Simulation summary

AlV2Se4 (space group #2) by r²SCAN+rVV10 → enthalpy of formation -1.01 eV atom⁻¹
Rh2Pt2AlGe3 (space group #6) by DFT (r2SCAN) → enthalpy of formation -0.65 eV atom⁻¹
Sr2ZnO3 (space group Immm), (011) surface by DFT (r2SCAN) → surface energy 0.77 J m⁻²
Rb4Sc14Se14S7 (space group #12) by DFT (r2SCAN) → enthalpy of formation -1.98 eV atom⁻¹